Simulation summary

free pair of neutral titanium and iodine atoms, lowest electronic state found, relative to the separate atoms by scalar-relativistic ωB97M-V (remark: not checked against measurements) → energy relative to the separated atoms at R = 0.25 Å 11742.5 eV, energy relative to the separated atoms at R = 0.3 Å 7558.4 eV, energy relative to the separated atoms at R = 0.35 Å 5106.3 eV, energy relative to the separated atoms at R = 0.4 Å 3592.3 eV, energy relative to the separated atoms at R = 0.45 Å 2614.4 eV, energy relative to the separated atoms at R = 0.5 Å 1938.8 eV
ferroelectric o-phase (Pca21) Hf0.5Zr0.5O2 (001) layer between two grounded Ta-terminated TaN (111) contacts, 8 cation planes thick, ordered alloy, rock-salt TaN strained to fit the film, abrupt single-domain model, polarization counted from cubic fluorite, polarized from bottom to top, with one O moved from the film's outermost layer into the electrode at the top interface, one per 79 Å², neutral cell, planes counted from the interface that the polarization points away from by r²SCAN+rVV10 (remark: not checked against measurements; an electrode reconstructed; the vacancy moved or changed its form; the defect is spread over several sites) → cation ⟨q_Bader⟩ in cation layer 7 2.66 e, cation ⟨q_Bader⟩ in cation layer 8 2.15 e
gas-phase electron-impact dissociative ionization e + HfO(OH)2 → Hf(OH)2⁺ + O + 2e by CCSD(T)//ωB97X-D3(BJ) (remark: not checked against measurements) → thermodynamic threshold (T = 0 K) 13.53 eV
Ti atom adsorbed on divacancy-defective free-standing graphene, where it lands by r²SCAN+rVV10 (remark: this method missed its lab check) → perpendicular distance from the mid-plane of the sheet 0.86 Å
amorphous InGaZnO4 (cooled at 270 K/ps), O atom (bonded to 3 In and 1 Zn; 2.64 Å from the defect) at interstitial H (charge -1; as H on metal; nearest metals In at 1.8 Å, Zn at 2.1 Å, In at 2.8 Å, Ga at 3.1 Å and Zn at 3.3 Å) by LAK on r²SCAN geometries (remark: such values missed their lab check; a learned potential made the glass; usually not the lowest form at this charge; includes a lasting rearrangement of the glass) → nuclear quadrupole coupling constant C_Q of ¹⁷O -3.29 MHz
dizirconium silicide [I4/mcm], complex of one Zr atom on an Si site and one Si vacancy by GGA-PBEsol (remark: the same calculation in r2SCAN missed its lab check on diffusion in compounds; a lower path may exist) → migration barrier in the basal plane 5.22 eV, Q⊥c (formation plus migration), stoichiometric crystal at 300 °C 10.14 eV
amorphous SiO2 surface with OH at an areal density of 4.1 nm⁻², Cl atom (in Cl2HSi; bonded to Si; one of 2 alike) of the adsorbed product of the step O-H* + SiHCl3 → O-SiHCl2* + HCl, coverage 0.69 per nm² by r²SCAN+rVV10 (remark: one small patch, and a learned potential made the glass; the surface is metastable, as it has a lower form; the product may have lower forms) → interatomic distance between bonded Cl and Si atoms 2.03 Å, height z (z = 0 at the top heavy atom of the adsorbate-free surface) 1.7 Å
BN [F-43m], F on N's site, charge +1, 1 unpaired electron, no free-carrier scattering, 1e20 defects/cm³ by HSE06 (partly with r²SCAN force constants) + T-matrix and Boltzmann transport (remark: the same calculation in r2SCAN missed its lab check on dopants that give free carriers; the defect's scattering is probably a little low; leaves out scattering by the defect's spin or reorientation; from a small supercell, whose images affect the defect strongly; rough, as an atom is too loosely held to be harmonic; rough, as its distortion may be an artifact of one k-point) → κL (300 K, defect IFC perturbation only) 309 W m⁻¹ K⁻¹
HfO2 in the orthorhombic Pbcn structure with 6.25% In and 6.25% Nb substitution on the cation sublattice, stress-free, one quasi-random Hf28In2Nb2O64 cell by r²SCAN (remark: not checked against measurements) → minimum pseudocubic lattice parameter 4.898 Å, intermediate pseudocubic lattice parameter 5.218 Å, longest pseudocubic lattice constant 5.746 Å
Ru(0001) (clean surface), reaction Hf(NMe2)4 → C8H23HfN4* + H* (by C-H scission; Hf(NMe2)4 = tetrakis(dimethylamido)hafnium) at a full inhibitor layer of trichloro(propyl)silane (bound by Si(nPr)Cl3 → SiC3H7Cl* + 2 Cl*; 1.3 per nm²), less one molecule per cell,, 1.57 nm² cell, gas at 10 Pa by transition-state theory on optB88-vdW//r²SCAN+rVV10 (remark: not checked against measurements; the inhibitors move aside, over an unknown barrier; with estimated vibrations) → activation energy of the reaction from the adsorbed state, from the local Arrhenius slope at 250 °C 0.53 eV, log10(k/s⁻¹) from the adsorbed state at 250 °C 8.0, base-10 logarithm of the reverse rate coefficient in s⁻¹ at 250 °C 5.1, log10 γ (γ = reaction probability per collision) at 250 °C 0.0
gas-phase oxidative addition Ru(dmbd)(CO)2 + H2 → RuH2(dmbd)(CO)2, dmbd: 2,3-dimethylbutadiene by ωB97M-V//ωB97X-D3(BJ) → transmission coefficient κ (Eckart tunneling, highest TS, 100 °C) 1, transmission coefficient κ (Eckart tunneling, highest TS, 200 °C) 1, transmission coefficient κ (Eckart tunneling, highest TS, 300 °C) 1, transmission coefficient κ (Eckart tunneling, highest TS, 400 °C) 1
acidic Ge–Te hydrolysis (cluster: GeH2(OH)-TeGeH3, model for: GeTe, etchant: aq. H3O⁺), 3 further explicit waters, etchant at 1 mol/L, direct path with no adduct by B3LYP-D4/C-PCM (remark: this method missed its lab check; probably too high, as the hydronium must stay beside the bond) → free energy rise between the two structures that determine the ωB97M-V barrier (25 °C) 84.6 kJ mol⁻¹
Mo in place of one Ir atom 4.4 Å below the Ir(111) surface by rev-vdW-DF2 → h_Mo above the clean-surface top atomic plane -4.39 Å, Δr(Mo) relative to the lattice site 0.01 Å, distance between Mo and the closest Ir atom 2.70 Å, Bader charge on Mo 1.10 e, maximum atomic displacement d_max in the host 0.04 Å
solution-phase process Si(CH3)3(NHSi(OH)3) + HF → Si(CH3)3(NH2) + SiF(OH)3 (solvent: water), undissociated molecules at 1 mol/L in pure water, no explicit solvent by LC-ωPBE-D3(BJ)/SMD//B3LYP-D4 (remark: checked against only a few measurements; the continuum hydrates HF too weakly) → reaction free energy at 25 °C -62.8 kJ mol⁻¹
pseudomorphic rhodium on iridium (111) by r²SCAN+rVV10 → biaxial coherency strain relative to the film's own unstrained face-centered cubic (111) plane (positive in tension) 1.2 %
the reaction SiCl3OC(CH3)(CHC(CH3)(O))* → SiCl2OC(CH3)(CHC(CH3)(O))* + Cl* on Si-terminated IrSi(011) (axes b < a < c) by r²SCAN+rVV10//rev-vdW-DF2 (remark: the same calculation in rev-vdW-DF2 missed its lab check; a lower, chelated state may have been missed) → activation energy from the adsorbed reactant 0.85 eV
shorted capacitor of wurtzite Al0.67Sc0.33N (0001) on Pt(111) and under Ti-ended TiN(111), 8 cation planes thick, ordered alloy with zigzag chains of the rarer cation, fcc Pt and rock-salt TiN strained to fit the film, abrupt single-domain model, polarized away from the top interface, planes counted from the interface that the polarization points away from by r²SCAN+rVV10 (remark: not checked against measurements; the top electrode is strained by up to 5.6%) → N(EF) in cation plane 1 0.068 per eV per cation, N(EF) in cation plane 2 0.0070 per eV per cation, N(EF) in cation plane 3 0.00078 per eV per cation, N(EF) in cation plane 4 9.7e-05 per eV per cation, N(EF) in cation plane 5 0.00025 per eV per cation, N(EF) in cation plane 6 0.00065 per eV per cation
5-atom Ir cluster on the bare AlN(10-10) surface, lowest form found, unreacted with the surface by rev-vdW-DF2 (remark: the same calculation in r2SCAN+rVV10 missed its lab check; a larger cell may hold a lower, longer shape) → average adatom–adatom binding energy per atom of the cluster, isolated-adatom reference (positive = attractive) 1.67 eV, reaction energy for cluster(N) → cluster(N−1) + isolated adatom, all adsorbed 2.16 eV, energy per atom relative to the bulk metal 2.00 eV, Eb = (E_slab + n E_atom − E_cluster/slab)/n 5.71 eV, ΔE of fission into supported clusters of size 3 and 2 1.80 eV
B2 AlIr [Pm-3m] by r²SCAN+rVV10//rev-vdW-DF2 (remark: not checked against measurements) → temperature-dependent free energy of formation evaluated at 200 °C in the harmonic approximation -0.994 eV atom⁻¹, temperature-dependent free energy of formation evaluated at 300 °C in the harmonic approximation -0.989 eV atom⁻¹, temperature-dependent free energy of formation evaluated at 400 °C in the harmonic approximation -0.984 eV atom⁻¹
slab model of the antipolar orthorhombic Pbca Hf0.5Zr0.5O2 (210) surface (free-standing, 8 cation layers), indexed on a 10.0 × 5.2 × 5.1 Å cell, Hf and Zr in alternate planes, bare by r²SCAN+rVV10 (remark: not checked against measurements; the k-mesh can miss a band edge) → ionization energy of the surface with the higher vacuum level 5.89 eV, ionization energy of the surface with the lower vacuum level 5.79 eV, E_vac − E_CBM at the surface with the higher vacuum level 1.92 eV, lower-vacuum-level-side electron affinity 1.81 eV, calculated band gap (counting any surface states) 3.97 eV
In-Ga-O in the amorphous phase (In:Ga at. ratio 2:1), O atom (neighbours Ga at 1.91 Å (which has 4 O), Ga at 1.92 Å (4 O), In at 2.24 Å (6 O), In at 2.26 Å (6 O)), defect-free, quenched sample 1 by LAK ΔSCF on r²SCAN geometries (remark: not checked against measurements; a learned potential made the glass) → ΔBE(O 1s) relative to the O mean in the defect-free film 0.96 eV
an O vacancy with added H near the interface of amorphous Al2O3 on amorphous In3GaZn2O8, 0.4 Å into the amorphous Al2O3 from interface 2 by HSE06 (remark: one site in one model; a nearby site is lower; a lower state of another sort isn't counted; includes a wider rearrangement of the stack; a lower structure may be missing; the passivant doesn't stay bonded at the defect; not checked against measurements) → energy gain on capture of a free H atom (positive if bound) without change of the charge state +2 1.49 eV
SeO2 + Br channel of gas-phase SeO2Br dissociation by r²SCAN-D4//ωB97X-D3(BJ) (remark: not checked against measurements) → bond dissociation energy (BDE) at 0 K 0.55 eV
an O vacancy near the interface of SiO2 on Si0.75Ge0.25(001) strained to Si, 0.2 Å into the Si0.75Ge0.25 from interface 2, at a site bonded to 2 Si by HISS (remark: one site in one model; a charge may be bound only by the small cell; the same calculation in HSE06 missed its lab check) → defect effective U parameter centered on charge state +1 0.16 eV